Task: estimate the SevenNet-0 (machine-learned potential) result for La2IrSn4 [Amm2] (+3% biaxial strain in the (010) plane, other dimensions held).
Answer: E_strained − E_unstrained 18.62 meV atom⁻¹ and mean biaxial stress (tension positive) 3.256 GPa

Task: estimate the PET-MAD-S 1.6 (machine-learned potential) result for SnGe7Si4 [P3m1] (+2% biaxial strain in the (0001) plane).
Answer: E_strained − E_unstrained 8.674 meV atom⁻¹ and mean biaxial stress (tension positive) 2.952 GPa

Q: What does r2SCAN give for TiV4Si3 [I4/mcm] ((001) biaxial strain, ε = -1.2%)?
A: The E_strained − E_unstrained is 5.558 meV atom⁻¹ and the mean biaxial stress (tension positive) is -5.347 GPa.

Task: estimate the PET-MAD-S 1.6 (machine-learned potential) result for ordered Sc0.6In0.4N [R-3m] (+3% biaxial strain in (0001), no Poisson relaxation).
Answer: E_strained − E_unstrained 30.11 meV atom⁻¹ and mean biaxial stress (tension positive) 12.82 GPa